Calculated properties

cubic LuNi₆Se₈ (Fm3̄m) was studied in PBEsol+DMFT, where its calculated Eg equals 0.00 eV. Within DFT-HSE06, tetragonal Ni₇CuN₂ (P4/mmm) is found to have a calculated Eg of 0.00 eV. Within B1WC, monoclinic sodium tin tribromide (P2₁) is found to have a calculated Eg of 3.09 eV. Within HISS, cubic MnFeRhGe (F4̄3m) (remark: doubtful) is found to have a volume per atom of 13.6 Å³/atom. Within rev-vdW-DF2, orthorhombic Ti₂NbMoS₈ (Pmm2) is found to have a DOS near EF (about ±0.4 eV) of 0.499 states/eV per atom. Ti2CoCuAl4 (R-3m) (+0.5% biaxial strain in the (11-20) plane) was studied in SevenNet-l3i5 (machine-learned potential), where its volume per atom equals 14.1 Å³/atom. monoclinic Ta₅Sb (P2/m) was studied in DFT-PBEsol, where its incompressibility equals 199 GPa. trigonal Ti₃TaTl₂C₂ (P3m1) was studied in DFT-HSE06, where its volume per atom equals 15.1 Å³/atom.